When an ordered monolayer of the carboxylic acid C9H18O2 (R-COOH → RCOO* + H*, R = octyl, H* on a surface anion) on clean wz-ZnO(10-10) surface is calculated with optB88-vdW on rev-vdW-DF2 geometries (remark: this kind of calculation missed its lab check), the energetically most favorable coverage on a per-molecule basis (out of 2.98, 3.98 and 4.47) is 2.98 molecules/nm².
We ran rev-vdW-DF2 on an ordered monolayer of C6H6O (R-OH → RO* + H*, R = phenyl, H* on a surface anion) on adsorbate-free anatase TiO2(101) (remark: this kind of calculation missed its lab check) and found that its energetically most favorable coverage on a per-molecule basis (out of 2.58, 3.45 and 5.17) is 3.45 molecules/nm².
We ran r2SCAN+rVV10 on rev-vdW-DF2 geometries on an ordered monolayer of the carboxylic acid C9H18O2 (R-COOH → RCOO* + H*, R = octyl, H* on a surface anion) on uncovered β-Ga2O3 (010) surface (remark: this kind of calculation missed its lab check) and found that its energetically most favorable coverage on a per-molecule basis (out of 1.46, 2.91 and 4.37) is 1.46 molecules/nm².
When an ordered monolayer of the amine C10H6F17N (R-NH2 → RNH2*, R = 1H,1H,2H,2H-perfluorodecyl) on bare Pt(111) is calculated with optB88-vdW on rev-vdW-DF2 geometries (remark: this kind of calculation missed its lab check), the energetically most favorable coverage on a per-molecule basis (out of 2.5, 3 and 3.75) is 2.50 molecules/nm².
When an ordered monolayer of the alkyne C14H26 (R-C≡CH → RCC* + ½ H2, R = dodecyl) on clean RuAl(110) surface is calculated with r2SCAN+rVV10 on rev-vdW-DF2 geometries (remark: this kind of calculation missed its lab check; r2SCAN+rVV10's magnetism here may be an artefact), the energetically most favorable coverage on a per-molecule basis (out of 3.19, 3.99 and 5.32) is 3.99 molecules/nm².
When an ordered monolayer of the aminosilane C15H36N2Si (O-H* + R-SiMe2(NMe2) → O-SiMe2R* + HNMe2, R = 11-aminoundecyl) on hydroxyl-terminated α-Al2O3(0001) (bridging OH, 15.3 nm⁻²) is calculated with optB88-vdW on rev-vdW-DF2 geometries (remark: this kind of calculation missed its lab check), the energetically most favorable coverage on a per-molecule basis (out of 2.04, 2.56 and 3.41) is 2.04 molecules/nm².
When an ordered monolayer of the sulfonic acid C18H38O3S (R-SO3H → RSO3* + H*, R = octadecyl, H* on a surface anion) on bare tetragonal SrTiO3(001), SrO-ended is calculated with optB88-vdW on rev-vdW-DF2 geometries (remark: this kind of calculation missed its lab check), the energetically most favorable coverage on a per-molecule basis (out of 2.2, 3.3 and 4.95) is 2.20 molecules/nm².
When an ordered monolayer of the silanetriol C10H7F17O3Si (O-H* + R-Si(OH)3 → O-Si(OH)2R* + H2O, R = 1H,1H,2H,2H-perfluorodecyl) on Si(111), with one OH on each top Si atom is calculated with rev-vdW-DF2 (remark: this kind of calculation missed its lab check; the silanes aren't cross-linked), the energetically most favorable coverage on a per-molecule basis (out of 2.23, 2.61 and 3.13) is 2.23 molecules/nm².